Simulation summary

Zr3NiIr2ZnGa2 (Amm2)
functional: r²SCAN
plasma frequency: 3.30 eV
rms Fermi velocity: 3.62 ×10⁵ m/s
resistivity times mean free path: 18.5 ×10⁻¹⁶ Ω m²
lowest plasma frequency: 2.01 eV
highest plasma frequency: 4.86 eV
resistivity times mean free path along best axis: 9.52 ×10⁻¹⁶ Ω m²

Pd9 Pt1 Y2 (P4/mmm, tetragonal)
functional: r²SCAN
mean Bader basin volume (Y): 13.0 Å³
mean Bader basin volume (Pd): 17.1 Å³
mean Bader basin volume (Pt): 17.6 Å³

SmTl (P4/mmm)
functional: r²SCAN
net moment without 4f moments: 0.00 μB per formula unit

strontium hexagallate (P63mc, hexagonal)
functional: r²SCAN
electron density of states mass: 0.28 m_e
effective density of conduction states at 300 K: 3.8e+18 per cm³
distance to the next conduction band: 0.29 eV
hole mass: 2.9 m_e
hole density of states mass: 3.2 m_e
effective density of valence states at 300 K: 1.4e+20 per cm³